Computed values

TiGeO4 (space group #65) | DFT-PBEsol | theoretical bandgap energy: 1.25 eV
Al4NP2Sb (space group #115), ε_biax = +0.8% in the (110) plane | DFT-PBEsol (remark: doubtful: the gap is so narrow that the bands may be crossed or inverted) | theoretical bandgap energy: 0.07 eV
BaSrSeTe (space group #160) | hybrid DFT (HSE06) | theoretical bandgap energy: 2.45 eV
B4N3P (space group #8), -1.5% biaxial strain parallel to (001), zero out-of-plane strain | GW (G0W0 from r²SCAN) | theoretical bandgap energy: 1.79 eV
ordered Sn0.875Si0.125 (space group #160), ε_biax = +1.5% in the (11-20) plane | optB88-vdW | theoretical bandgap energy: 0.00 eV
InGa2P3 (space group #119), ε_biax = +2.4% in the (001) plane | PBEsol+D3 | theoretical bandgap energy: 0.98 eV
SrBeSbH (space group P3m1) | hybrid DFT (HSE06) | theoretical bandgap energy: 1.95 eV
Ba2Ga2TaNbO10 (space group P-1), -1.2% biaxial strain in the (001) plane | DFT (r2SCAN) | theoretical bandgap energy: 3.68 eV